First-principles data

At the HSE06 on r²SCAN geometries level, a Zn atom (bonded to 4 O at 1.87 to 2.18 Å) in underdense amorphous InGaZnO4 of density 4.75 g/cm³ (melt-quench model no. 2, without defects) (remark: such values missed their lab check; a learned potential made the glass) shows a quadrupole coupling C_Q of ⁶⁷Zn of 32.0 MHz.